Calculated properties

InBiO3 [R3c], Tl incorporated on the In sublattice, 1 in 8 | GGA-PBEsol | ΔE_sub: 2.4 eV
CuIr7 [Fm-3m], Au incorporated on the Cu sublattice, 1 in 4 | vdW-DF-cx (remark: doubtful: it includes the strain energy of another functional's geometry) | ΔE_sub: 1.0 eV
ZnN4H8Cl2 [C2/m], Br incorporated on the Cl sublattice, 1 in 6 | HSE | ΔE_sub: 0.3 eV
SnCu4Ag [F-43m], Sb incorporated on the Sn sublattice, 1 in 4 | GGA-PBEsol | ΔE_sub: 0.2 eV
alpha-PbO2-type SnO2 [Pbcn], Pd substituting for Sn, 1 in 8 | r²SCAN | ΔE_sub: 4.6 eV
Ir2MoMg [P4/mmm], Ru incorporated on the Ir sublattice, 1 in 16 | GGA-PBEsol | ΔE_sub: 0.8 eV
SnHgAg2Se2Te2 [C2], Cu incorporated on the Ag sublattice, 1 in 8 | r2SCAN+rVV10 (remark: doubtful: it includes the strain energy of another functional's geometry) | ΔE_sub: -0.1 eV
D019 Mn3Ga [P63/mmc], W substituting for Ga, 1 in 6 | BLYP (remark: not the ground state; doubtful: it includes the strain energy of another functional's geometry) | ΔE_sub: 0.8 eV
ferroelectric TaLiO3 [R3c], Na incorporated on the Li sublattice, 1 in 8 | PET-OMat-S+D3(BJ) (machine-learned potential) | ΔE_sub: 0.8 eV
InGa2BAs4 [R3m], Hg substituting for In, 1 in 4 | HSE | ΔE_sub: 0.9 eV
cubic BaF2, Lu incorporated on the Ba sublattice, 1 in 8 | GGA-PBEsol | ΔE_sub: 1.9 eV
NbNa2F6 [P4_2/mnm], Sb incorporated on the Nb sublattice, 1 in 4 | r2SCAN+D3(BJ)-ATM | ΔE_sub: 2.6 eV